- N2 adsorbed on Si/Ti-terminated Ti5Si3(0001): rev-vdW-DF2 (remark: the program warned about an electronic state) shortest bond from adsorbate N to surface Ti 1.90 Å, shortest bond from adsorbate N to surface Si 2.04 Å, N-N bond length within the adsorbate 1.35 Å
- pyridine adsorbed on bare anatase TiO2(001), coverage 0.78 per nm², intact: r²SCAN+rVV10 (remark: the real surface's reconstruction is left out; the surface is metastable, as it has a lower form; a bond of the surface opens) shortest bond from adsorbate N to surface Ti 2.15 Å
- adsorbed SiI<sub>2</sub>N(CH<sub>3</sub>)<sub>2</sub> on Si–Ti-terminated C54-TiSi<sub>2</sub>(131) (lattice constants ordered a < b < c): rev-vdW-DF2 (remark: an adsorbate has partly split; some starts fell apart, so it may be short-lived) shortest bond from adsorbate N to surface Ti 2.21 Å, shortest bond from adsorbate Si to surface Ti 2.56 Å, shortest bond from adsorbate I to surface Ti 2.79 Å, C-N bond length within the adsorbate 1.49 Å, N-Si bond length within the adsorbate 1.88 Å, longest Si-I bond length within the adsorbate 2.97 Å
- N<sub>2</sub>H<sub>4</sub> adsorbed on bare Ti-terminated TiN(111), non-dissociative adsorption, θ = 1.08 nm⁻²: rev-vdW-DF2 (remark: at best metastable, as a reacted form is lower in r2SCAN+rVV10) shortest bond from adsorbate N to surface Ti 2.23 Å